Formula; System; Method; Remark; Bader charge of the attacked Mg [e]; Bader charge of the leaving O [e]
vitreous MgSiO3; reaction Mg-O + HF → Mg-F + H-O of one molecule with one Mg-O bond, at one 2.03 Å bond picked as typical, with the attacked Mg bonded to 5 O, and the leaving O to 1 Si and 2 Mg at angles of 121° and 124° to the bond, before the molecule comes; r²SCAN+rVV10; a learned potential made the glass; 1.70; -1.64